We ran r²SCAN on MgTiTeO6 (space group P321) and found that its net magnetic moment μ is 0.00 μB per atom.

When Mg$_6$SSe$_5$ (space group C2/m, monoclinic) is calculated with r²SCAN, the net magnetic moment μ is 0.00 μB per atom.

When Ba$_2$Gd$_5$Sb$_5$Te$_2$ (space group I4/mmm, tetragonal) is calculated with r²SCAN, the net magnetic moment μ is 0.00 μB per atom.

We ran r²SCAN on Na2SrGeSb2(PO4)6 (space group R3) and found that its net magnetic moment μ is 0.00 μB per atom.

When AsHfSi (space group I4/mmm, tetragonal) is calculated with r²SCAN, the net magnetic moment μ is 0.00 μB per atom.

We ran r²SCAN on B$_2$MgO$_5$Sr (space group P2$_1$/c, monoclinic) and found that its net magnetic moment μ is 0.00 μB per atom.

We ran r2SCAN+rVV10 on CrPV (space group Pnma, orthorhombic) and found that its net magnetic moment μ is 0.00 μB per atom.

When Br$_8$CdPb$_3$ (space group P6$_3$mc, hexagonal) is calculated with HSE06+D3, the net magnetic moment μ is 0.00 μB per atom.

When Ni$_2$PdTa (space group P4/nmm, tetragonal) is calculated with r²SCAN, the net magnetic moment μ is 0.00 μB per atom.

We ran HSEsol on NaGe10MoTe8Se4 (space group P3m1) and found that its net magnetic moment μ is 0.12 μB per atom.

When Pt$_2$W (space group Cmcm, orthorhombic) is calculated with r²SCAN, the net magnetic moment μ is 0.00 μB per atom.

We ran r²SCAN on Mn2FeGa2Al (space group P4/nmm) (remark: the magnetic order is undecided) and found that its net magnetic moment μ is 0.00 μB per atom.

When As$_3$Pt$_{10}$Te$_{17}$ (space group Cm, monoclinic) is calculated with r²SCAN, the net magnetic moment μ is 0.00 μB per atom.

We ran r2SCAN+rVV10 on IMg$_8$SbTe$_6$ (space group Pmn2$_1$, orthorhombic) and found that its net magnetic moment μ is 0.00 μB per atom.

When barium zincate (space group P3$_1$21, trigonal) is calculated with HSE, the net magnetic moment μ is 0.00 μB per atom.

When PbGe12Si11O46(O2) (space group P1) is calculated with r²SCAN, the net magnetic moment μ is 0.00 μB per atom.

When Ag$_3$As$_2$O$_6$ (space group P6$_3$/mcm, hexagonal) is calculated with r²SCAN, the net magnetic moment μ is 0.00 μB per atom.

We ran r²SCAN on zirconium(IV) nitride (space group Cmmm, orthorhombic) and found that its net magnetic moment μ is 0.00 μB per atom.

When CaFe$_2$Ni$_3$ (space group P6/mmm, hexagonal) is calculated with GGA-PBEsol, the net magnetic moment μ is 1.17 μB per atom.

We ran r²SCAN on Ca$_2$NiOs$_3$ (space group P6$_3$/mmc, hexagonal) and found that its net magnetic moment μ is 0.00 μB per atom.

When TaW$_4$ (space group I4/m, tetragonal) is calculated with OFR2, the net magnetic moment μ is 0.00 μB per atom.

When Be$_3$PdRh$_3$ (space group I4mm, tetragonal) is calculated with r²SCAN, the net magnetic moment μ is 0.00 μB per atom.

When BGa$_8$Ir$_4$ (space group I4$_1$/acd, tetragonal) is calculated with r²SCAN, the net magnetic moment μ is 0.00 μB per atom.

When mercuric chromate (space group Pmn2$_1$, orthorhombic) is calculated with r2SCAN+U, the net magnetic moment μ is 0.00 μB per atom.

We ran r2SCAN+rVV10 on TaS2Br2 (space group C2/m) and found that its net magnetic moment μ is 0.00 μB per atom.

When Bi2NiO6 (space group P42/mnm) is calculated with r2SCANh (remark: the magnetic order is undecided), the net magnetic moment μ is 0.00 μB per atom.

When ilmenite-type NiMnO3 (space group R-3) is calculated with r2SCAN+rVV10, the net magnetic moment μ is 0.20 μB per atom. As measured, it has a saturation moment per atom of 0.088 μB (298 K, room temperature, not ground state).

When Mg$_2$Sc$_2$Te$_5$ (space group P6$_3$/mmc, hexagonal) is calculated with r2SCAN+rVV10, the net magnetic moment μ is 0.00 μB per atom.

When TlAgZn7Be7S16 (space group P1) is calculated with r2SCANh, the net magnetic moment μ is 0.00 μB per atom.

When K3SrY2Sc6Ni6Bi7Se3 (space group R3m) is calculated with r2SCAN+rVV10, the net magnetic moment μ is 0.00 μB per atom.

We ran HSE on neodymium aluminate perovskite (space group R-3c, rhombohedral) (remark: 4f moments left out) and found that its net magnetic moment μ is 0.00 μB per atom.

We ran r²SCAN on As$_8$Ca$_3$Fe$_8$La (space group C2/m, monoclinic) and found that its net magnetic moment μ is 0.01 μB per atom.